First-principles data

Task: estimate the r²SCAN result for Ta diffusing along the (11-22)[1-100] STGB of hcp Ru (remark: this method missed its lab check).
Answer: segregation energy relative to the most stable site in bulk Ru (negative = favourable) -0.34 eV

Task: estimate the r²SCAN result for N diffusion along the coincidence interface of Ru(0001) with N-terminated WC-type TaN(0001) (coincidence-site match of 16:13 surface cells, θ = 13.9°, TaN strain 2.2%, 2.2%) (remark: this method missed its lab check; an idealized interface; some host atoms leave their sites in the lowest form).
Answer: segregation energy relative to the most stable site in bulk Ru (negative = favourable) -0.78 eV